Task: estimate the DD-PBE0 on HSE06 geometries result for B on the Hf site in monoclinic HfO₂ (charge +1, spin 1, about C1 symmetry, nucleus: O with 3 Hf at 2.21 to 2.28 Å and 2 O at 2.51 to 2.53 Å, with the most spin) (remark: a lower, rearranged state exists).
Answer: isotropic ¹⁷O hyperfine coupling a -23.4 MHz, axial ¹⁷O hyperfine coupling b (A∥ = a + 2b) -61.7 MHz, quadrupole coupling eQVzz/h of ¹⁷O -14.2 MHz and net spin on the atom (in its Voronoi cell) 0.832 electrons

Task: estimate the DD-PBE0 on HSE06 geometries result for the Zn-Zn pair (Zn(Ga)–Zn(Ga)) in monoclinic Ga1 In1 O4 Zn1 [No. 10] (Ga and Zn ordered in rows, charge 0, spin 1, about C2h symmetry, nucleus: O with 3 Zn at 2.01 to 2.04 Å, with the most spin, mean of 2 alike).
Answer: isotropic ¹⁷O hyperfine coupling a -26.4 MHz, axial ¹⁷O hyperfine coupling b (A∥ = a + 2b) -60.2 MHz, quadrupole coupling eQVzz/h of ¹⁷O -13.3 MHz and net spin on the atom (in its Voronoi cell) 0.824 electrons

Q: What does r2SCAN on HSE06 geometries give for a vacancy of O next to a vacancy of O in HfSiO4 [I41/amd] (charge -1, spin 1/2, about C1 symmetry, nucleus: O with 1 Si at 1.62 Å and 2 Hf at 2.23 to 2.27 Å, 2.27 Å from the atom with the most spin) (remark: this charge is never the stable one; in a test radical the isotropic part was over 25% off the all-electron value)?
A: The isotropic ¹⁷O hyperfine coupling a is -20.6 MHz and the axial ¹⁷O hyperfine coupling b (A∥ = a + 2b) is -1.65 MHz.

Task: estimate the hybrid DFT (HSE06) result for As on the Zr site in monoclinic ZrO₂ [No. 14] (charge 0, spin 1/2, about C1 symmetry, nucleus: O with 3 Zr at 2.10 to 2.18 Å, 2.62 Å from the atom with the most spin) (remark: this charge is never the stable one).
Answer: isotropic ¹⁷O hyperfine coupling a -42.0 MHz, axial ¹⁷O hyperfine coupling b (A∥ = a + 2b) -12.7 MHz, quadrupole coupling eQVzz/h of ¹⁷O -0.76 MHz, field-gradient asymmetry η 0.67, net spin on the atom (in its Voronoi cell) 0.083 electrons and net s spin on the atom (in its PAW sphere) 0.005 electrons

Task: estimate the r2SCAN on HSE06 geometries result for the vacancy-vacancy pair (Vac(O)–Vac(O)) in corundum (Al₂O₃) (charge +1, spin 1/2, about Ci symmetry, nucleus: O with 4 Al at 1.86 to 1.99 Å, 1.94 Å from the atom with the most spin, mean of 2 alike) (remark: in a test radical the isotropic part was over 25% off the all-electron value).
Answer: isotropic ¹⁷O hyperfine coupling a -13.9 MHz and axial ¹⁷O hyperfine coupling b (A∥ = a + 2b) -3.54 MHz

Task: estimate the PBEsol on HSE06 geometries result for Ni on Zn's site in wurtzite ZnO [P63mc] (charge +1, spin 3/2, about C3v symmetry, nucleus: O with 4 Zn at 1.96 to 1.98 Å, 4.94 Å from the atom with the most spin, mean of 3 alike).
Answer: isotropic ¹⁷O hyperfine coupling a -0.60 MHz, axial ¹⁷O hyperfine coupling b (A∥ = a + 2b) -0.50 MHz, quadrupole coupling eQVzz/h of ¹⁷O -0.35 MHz and net spin on the atom (in its Voronoi cell) 0.008 electrons

Q: What does PBEsol on HSE06 geometries give for the C-P pair (C(O)–P(Si)) in low quartz (SiO₂) (charge 0, spin 1/2, about C1 symmetry, nucleus: O with 2 Si at 1.61 to 1.63 Å, 2.81 Å from the atom with the most spin)?
A: The isotropic ¹⁷O hyperfine coupling a is -3.00 MHz, the axial ¹⁷O hyperfine coupling b (A∥ = a + 2b) is -5.07 MHz, the quadrupole coupling eQVzz/h of ¹⁷O is -4.89 MHz and the net spin on the atom (in its Voronoi cell) is 0.030 electrons.

Task: estimate the PBEsol on HSE06 geometries result for Ni on the In site in bixbyite In₂O₃ (charge 0, spin 1/2, on the In site with 6 O at a mean 2.18 Å, about Ci symmetry, nucleus: O with 1 Ni at 1.96 Å and 3 In at 2.19 to 2.25 Å, 1.96 Å from the atom with the most spin, mean of 2 alike).
Answer: isotropic ¹⁷O hyperfine coupling a -7.38 MHz, axial ¹⁷O hyperfine coupling b (A∥ = a + 2b) -1.32 MHz, quadrupole coupling eQVzz/h of ¹⁷O -4.45 MHz and net spin on the atom (in its Voronoi cell) 0.002 electrons

Q: What does DD-PBE0 on HSE06 geometries give for Ti on Hf's site in HfZrO4 [Pc] (polar orthorhombic phase, Hf and Zr in alternate (001) planes, charge -1, spin 1/2, about C1 symmetry, nucleus: O with 1 Hf at 2.01 Å, 1 Zr at 2.11 Å and 1 Ti at 2.13 Å, 2.13 Å from the atom with the most spin)?
A: The isotropic ¹⁷O hyperfine coupling a is 1.72 MHz, the axial ¹⁷O hyperfine coupling b (A∥ = a + 2b) is -1.51 MHz, the quadrupole coupling eQVzz/h of ¹⁷O is 1.68 MHz and the net spin on the atom (in its Voronoi cell) is 0.013 electrons.

Q: What does PBEsol on HSE06 geometries give for C on the O site in B1 MgO (charge +3, spin 1/2, about Cs symmetry, nucleus: O with 6 Mg at 2.07 to 2.15 Å, 2.48 Å from the atom with the most spin) (remark: this charge is never the stable one)?
A: The isotropic ¹⁷O hyperfine coupling a is -22.9 MHz, the axial ¹⁷O hyperfine coupling b (A∥ = a + 2b) is -10.4 MHz, the quadrupole coupling eQVzz/h of ¹⁷O is 0.58 MHz and the net spin on the atom (in its Voronoi cell) is 0.065 electrons.

Q: What does DD-PBE0 on HSE06 geometries give for H at an interstitial site in rutile (TiO₂) (charge 0, spin 1/2, about C1 symmetry, nucleus: O with 3 Ti at 1.88 to 2.02 Å, 2.02 Å from the atom with the most spin)?
A: The isotropic ¹⁷O hyperfine coupling a is 6.69 MHz, the axial ¹⁷O hyperfine coupling b (A∥ = a + 2b) is -3.21 MHz and the net spin on the atom (in its Voronoi cell) is 0.014 electrons.

Q: What does r2SCAN on HSE06 geometries give for the Al-O pair (Al(Si)–Oᵢ) in beta-Si₃N₄ [No. 176] (charge +1, spin 1, about C1 symmetry, nucleus: O with 1 N at 1.45 Å and 1 Al at 1.92 Å, part of the defect, 3.63 Å from the atom with the most spin) (remark: in a test radical the isotropic part was over 25% off the all-electron value)?
A: The isotropic ¹⁷O hyperfine coupling a is -23.4 MHz and the axial ¹⁷O hyperfine coupling b (A∥ = a + 2b) is -32.0 MHz.

Task: estimate the PBEsol on HSE06 geometries result for the O-vacancy pair (O(N)–Vac(N)) in wurtzite AlN [No. 186] (charge -1, spin 1/2, about Cs symmetry, nucleus: O with 3 Al at 1.81 to 1.89 Å, part of the defect, 2.54 Å from the atom with the most spin).
Answer: isotropic ¹⁷O hyperfine coupling a 1.90 MHz, axial ¹⁷O hyperfine coupling b (A∥ = a + 2b) -0.25 MHz, quadrupole coupling eQVzz/h of ¹⁷O 2.45 MHz and net spin on the atom (in its Voronoi cell) 0.008 electrons

Task: estimate the r2SCAN on HSE06 geometries result for O at an interstitial site in 4H-SiC (4H polytype, charge +1, spin 1/2, about Cs symmetry, nucleus: O with 1 C at 1.39 Å and 2 Si at 1.76 Å, part of the defect, 1.39 Å from the atom with the most spin) (remark: in a test radical the isotropic part was over 25% off the all-electron value).
Answer: isotropic ¹⁷O hyperfine coupling a -14.1 MHz and axial ¹⁷O hyperfine coupling b (A∥ = a + 2b) -9.60 MHz

Task: estimate the r2SCAN on HSE06 geometries result for the F-vacancy pair (F(O)–Vac(Ga)) in β-Ga₂O₃ [No. 12] (charge +1, spin 3/2, on the Ga site with 4 O at a mean 1.84 Å and the O site with 3 Ga at a mean 1.91 Å, about Cs symmetry, nucleus: O with 3 Ga at 2.01 to 2.06 Å, 3.03 Å from the atom with the most spin) (remark: the ground state is unsure; in a test radical the isotropic part was over 25% off the all-electron value).
Answer: isotropic ¹⁷O hyperfine coupling a -33.0 MHz and axial ¹⁷O hyperfine coupling b (A∥ = a + 2b) -41.0 MHz

Q: What does r2SCAN on HSE06 geometries give for a vacancy of Ge in rutile GeO2 [P42/mnm] (charge -3, spin 1/2, about C1 symmetry, nucleus: O with 2 Ge at 1.77 Å, 2.78 Å from the atom with the most spin) (remark: in a test radical the isotropic part was over 25% off the all-electron value)?
A: The isotropic ¹⁷O hyperfine coupling a is -9.45 MHz and the axial ¹⁷O hyperfine coupling b (A∥ = a + 2b) is -5.82 MHz.